First-principles data

r2SCAN run on (103)-oriented Rh2BaP2 surface (I4/mmm) finished: surface formation energy = 0.80 J/m²